First-principles data

[TM] In2CuSnNi2 (P-6m2): density of states within about 0.2 eV of the Fermi energy = 0.577 states/eV per atom
[PBEsol] Zn2BeMgSe4 (I-42m): lowest zone-centre optic mode frequency (negative when imaginary) = 78.03 1/cm, direction-averaged optical dielectric constant = 6.355, static refractive index n(0) averaged over directions = 2.521, optical birefringence (extraordinary minus ordinary) = -0.014
[DD-PBE0] Li6PO5Br (F-43m), +1.5% biaxial strain in the (001) plane: theoretical electronic band gap = 8.57 eV
[MACE-MPA-0 (machine-learned potential)] Co2Si3 (P-4c2): atomic volume = 11.8 Å3/atom